C₂H₂N₂O (Pnma) | r2SCAN+rVV10 (remark: doubtful) | conduction-band effective mass 4.72 m_e
CTe2 (Pbcn), +1.2% biaxial strain in the (001) plane | rVV10 (remark: doubtful) | conduction-band effective mass 0.64 m_e
NaAg₂AlF₆ (Fm3̄m), under an applied pressure of 4.5 GPa | DFT (LDA) | conduction-band effective mass 0.42 m_e
Si₂H₂Cl₄ (P2₁/c) | DFT-HSE06 (remark: doubtful) | conduction-band effective mass 1.68 m_e
BiGaCl₆ (R3̄) | DFT-r2SCAN | conduction-band effective mass 0.87 m_e
C₆H₇N₃O₃ (P2₁/c), +0.8% equibiaxial strain in (001) | optB88-vdW (remark: doubtful) | conduction-band effective mass 5.18 m_e
KLiTeBr4Cl2 (C2) | DFT-PBEsol | conduction-band effective mass 1.04 m_e
CO₂ (carbon dioxide) (R3̄m) | GLLB-SC | conduction-band effective mass 0.84 m_e
C₄H₅N₃O₅ (P1̄), -3.6% equibiaxial strain in (001) | SOGGA (remark: doubtful) | conduction-band effective mass 5.42 m_e
Na₃Ba₃Sb₂Bi (P6̄2m), shear strain of +2.4% between the [112̄0] and [0001] directions | DFT-r2SCAN | conduction-band effective mass 0.24 m_e
C₉H₆FNO₃Te (P1̄) | HSE12s | conduction-band effective mass 3.23 m_e
C₁₂H₁₆CdN₂O₈ (C2/m), under an applied pressure of 1.5 GPa | HSE06+D3(BJ) | conduction-band effective mass 1.91 m_e